DFT-HSE06 gives a neutral oxygen-site vacancy in cubic Pd6LuNaO8 in No. 200 (supercell size: 32 atoms, reference: pure elements) (remark: doubtful: it includes the strain energy of another functional's geometry) a formation energy of 3.2 eV.

DFT-HSE06 gives a neutral fluorine-site vacancy (next to 2 Pt) in trigonal PdPt2F9 in No. 150 (cell size N_atoms = 36) (remark: doubtful: the run may have ended in a false, metastable or unconverged electronic or spin state) a density of states within about 0.4 eV of the Fermi level of 0.147 states/eV per atom.

HISS gives the (100) facet of tetragonal MoTaO4 in No. 109 (d_slab = 6.9 Å) an ionization energy of 5.5 eV.

DFT-PBEsol gives tetragonal ZnBeGe2As4 in No. 121 (remark: without LO-TO splitting) a highest zone-center phonon of 530 cm⁻¹.

DFT-PBEsol gives Pt substituting for Au (next to 12 Pd) in Pd8Au3 in C2/m (1 in 9) a substitution energy of 0.2 eV.

DFT-PBEsol gives tetragonal Co3Fe2 in No. 139 a density of states within about 0.4 eV of the Fermi level of 0.841 states/eV per atom, a spin polarisation near the Fermi level of -58.61 % and a largest spin moment on one atom of 2.702 μB.

r²SCAN+rVV10 gives the (100) surface of Mg2AgAlS4 in I-42m (5.7 Å film) a calculated band gap of 2.0 eV.

DFT-PBEsol gives Ti3Si in Cmcm a density of states within about 0.4 eV of the Fermi level of 1.008 states/eV per atom.

DFT-PBEsol predicts that Mn substituting for Mo (next to 8 Mo) in WMo3 in Fm-3m (1 in 24) (remark: doubtful: the moment doesn't fit the electron count, so bands are partly filled on this k-mesh) has a calculated gap between filled and empty levels of 0.000 eV.

DFT-r2SCAN gives orthorhombic Zr8Se3S in No. 44 a density of 6.408 g/cm³, a mean distance to the nearest neighbour of 2.734 Å, a lattice constant a of 3.493 Å, a lattice constant b of 24.45 Å, a lattice constant c of 6.060 Å and a mean distance from S to its 6 nearest neighbours of 2.696 Å.

rVV10 gives a neutral copper-site vacancy in tetragonal Cu2YSb2S2O4 in No. 139 (cell size N_atoms = 44) a density of states within about 0.4 eV of the Fermi level of 0.375 states/eV per atom.

HISS gives the (11-20) facet of rhombohedral Al4InAsSb4 in No. 160 (d_slab = 4.3 Å) an ionization energy of 5.8 eV.

optB88-vdW predicts that antimony substituting for tin in rhombohedral SnPbS2 in No. 166 (1/7 substitution) (remark: doubtful) has a substitution energy of 1.3 eV.

DFT (LDA) gives the (100) surface of SrNi2Sb2 in P4/nmm (6.7 Å film) a work function of 3.7 eV.

PET-OMat-S (machine-learned potential) gives monoclinic CoHf2Si2 in No. 12 a volume of 16 Å³ per atom.

DFT-r2SCAN gives oxygen substituting for sulfur (site 2 of 4) in trigonal Hf4S4SeTe3 in No. 156 (1/12 substitution) (remark: doubtful: it includes the strain energy of another functional's geometry) a substitution energy of -2.0 eV.

rev-vdW-DF2 predicts that a two-dimensional crystal of monoclinic Pt2S3Se in No. 11 (number of layers: 1) has a calculated band gap of 1.5 eV.

DD-PBE0 predicts that strontium substituting for vanadium in tetragonal VLaO4 in No. 141 (1/6 substitution) has a calculated gap between filled and empty levels of 1.854 eV, a net spin moment of the cell of 3 μB and a largest spin moment on one atom of 0.926 μB.

DFT-r2SCAN gives a neutral titanium-on-molybdenum antisite defect (site 2 of 2) in trigonal Ti2SiMoC4 in No. 156 (cell size N_atoms = 48) a mean outward shift of the defect site's first shell of neighbours of 0.023 Å and a largest shift of a host atom of 0.043 Å.

DFT-r2SCAN gives tetragonal Ru8V in No. 139 a lattice constant a of 8.044 Å, a lattice constant c of 3.766 Å, a density of 11.71 g/cm³, a mean distance to the nearest neighbour of 2.661 Å and a mean distance from Ru to its 12 nearest neighbours of 2.674 Å.

DFT-HSE06 predicts that a sheet of MoO2Cl2 in Pmc21 (2 layers) has a calculated band gap of 3.3 eV.

LDA+SOC predicts that U2PN2 in P-3m1 has a magnetic moment of 0.2 μB per atom.

DFT (LDA) gives lead substituting for indium (site 6 of 6) in monoclinic In3P2Sb in No. 8 (1/18 substitution) (remark: doubtful: it includes the strain energy of another functional's geometry) a substitution energy of 0.9 eV.

DFT-HSE06 gives zinc substituting for palladium (site 1 of 2) in tetragonal InAu12Pd3 in No. 123 (1/6 substitution) a substitution energy of -0.1 eV.